First-principles data

silicon dioxide (SiO2) (P212121)
functional: r2SCAN
E_f: -3.01 eV atom⁻¹
experiment: SiO2 (α-quartz, P3121): formation enthalpy -911 kJ/mol (298 K)

CoCrO4 (Cmcm)
functional: Meep, on r2SCAN with the gap of HSE06
polarization contrast ratio of the wire grid at a wavelength of 365 nm: 12.4 dB
WGP transmittance T at λ = 365 nm: 76 %

CaSc2Te4 (P2/m)
functional: r2SCAN+rVV10
shear modulus: 26 GPa
Young's modulus: 64 GPa

Sc6Ga2N (Fm-3m)
functional: r2SCAN
E_f: -0.83 eV atom⁻¹

SrBi2Te4 (R-3m)
functional: r2SCAN+rVV10
V/N: 35.9 Å³ per atom

Ti2InC (P63/mmc)
functional: r2SCAN
logarithmic average phonon frequency ω_log in r2SCAN: 31.0 meV
r2SCAN-calculated λ × mean-squared phonon energy: 220 meV²

Li5BiS4 (P2/m)
functional: the Bethe-Salpeter equation for an X-ray absorption spectrum (on r2SCAN's bands)
remark: at one of S's 2 sites
BSE absorption cross-section at the first S K-edge peak: 0.20 Mb

Na5Ca2 (R-3m)
functional: PBEsol
bulk modulus B0: 10 GPa